At the DFT (PBE) level, TiHfCN (P4/mmm, tetragonal) shows an elastic constant C13 of 111.9 GPa, an elastic constant C33 of 589.7 GPa and an elastic constant C44 of 181.4 GPa.
At the DFT (PBE) level, Zr4InGa (P-6m2) shows a density of 7.158 g/cm³, a mean distance to the nearest neighbour of 2.885 Å, a lattice constant a of 4.973 Å, a lattice constant c of 5.951 Å and a mean distance from Zr to its 11 nearest neighbours of 3.136 Å.
According to DFT (PBEsol), a (110)-cut slab of NiFe (~9 Å slab cut parallel to the {100} planes of the cubic parent structure) (remark: doubtful) has a spin polarisation near the Fermi level of -69.99 %.
At the DFT (PBEsol) level, an atomically thin sheet of HfSSe shows a lattice constant a of 3.650 Å, a mean distance to the nearest neighbour of 2.568 Å, a height between the outermost atoms of 3.009 Å and a mean distance from Se to its 3 nearest neighbours of 2.658 Å.
At the PET-OMAD-S (machine-learned potential) level, a neutral S monovacancy (V_S) (site 3 of 7) in WNb3S7Se (P3m1, trigonal) (36-atom host supercell, chemical potentials taken from the elemental phases) (remark: doubtful: it includes the strain energy of another functional's geometry) shows a formation energy of 2.82 eV.
At the DFT (PBE) level, the (111) surface of vacancy-ordered double perovskite Cs2SnCl6 (Fm-3m) (18.6 Å film) shows an ionization potential of 6.85 eV.
According to HSE06@PBE, an atomically thin sheet of W2MoS4Se2 has a calculated widest gap near the Fermi level of 2.467 eV and a calculated gap between filled and empty levels of 2.467 eV.
At the HSE06 hybrid DFT level, indium(III) arsenide shows a calculated band gap of 0.22 eV. When it is measured, the band gap is 0.36 eV (cubic, 300 K).